First-principles data

formula	space group	case	method	remark	direction-averaged hole mass mh (harmonic mean) [m_0]
Al1 Ga3 O8 Zn2	R3̄m	-	DFT-PBE	-	1.939
K2PtBr4	P4/mmm	+0.8% biaxial strain in the (001) plane	DFT-PBE	doubtful	4.274
Pb3 S1 Se5 Zn3	P3m1	-	DFT-PBE	doubtful: the gap is so narrow that the bands may be inverted	1.143
HfSiC2	P3m1	-	DFT-PBE	-	0.870
GaAlO3	R3	+3% biaxial strain in the (0001) plane, other dimensions held	PBE+D3	-	1.633
Ge2SbInS5	P3m1	-	rev-vdW-DF2	-	1.223
Al3 Ga2 N1 P4	Cm	(100) biaxial strain, ε∥ = -1.5%, ε⊥ = 0	DFT-PBEsol	doubtful	0.324
Al1 Cu2 O4 Sc1	C2/m	-	PBE+U	doubtful	3.958